First-principles data

normal spinel magnesium aluminium oxide, argon interstitial (Ar_i)
functional: HSE06
nearest-neighbour Ar–Mg distance, charge state +2: 2.50 Å
nearest-neighbour Ar–Mg distance, charge state +1: 2.46 Å
nearest-neighbour Ar–Mg distance, charge state 0: 2.40 Å